Computed values

With RPBE, we obtain for ordered LiTa₀.₅Nb₀.₅O₃ (No. 146) (R3 chemical order, 54% hetero-pairs) (remark: doubtful: it includes the strain energy of another functional's geometry) a relative energy vs. the R3 ordering with 100% heteroatomic pairs of 64.68 meV/atom.

Calculations on ScGaAl₂O₆ (No. 146) (R3 chemical order, 75% hetero-pairs) with GGA-PBE (remark: doubtful: it includes the strain energy of another functional's geometry) yield a relative energy vs. the R3 ordering with 100% heteroatomic pairs of 12.00 meV/atom.

With GGA-PBEsol, we obtain for ordered ScIn₀.₅Ga₀.₅O₃ (No. 146) (R3 chemical order, 62% hetero-pairs) (remark: doubtful: it includes the strain energy of another functional's geometry) a relative energy vs. the R3 ordering with 100% heteroatomic pairs of -0.738 meV/atom.

With GGA-PBEsol, we obtain for Sc₂AlBiO₆ (No. 146) (R3 chemical order, 25% hetero-pairs) a relative energy vs. the R3 ordering with 100% heteroatomic pairs of -35.88 meV/atom.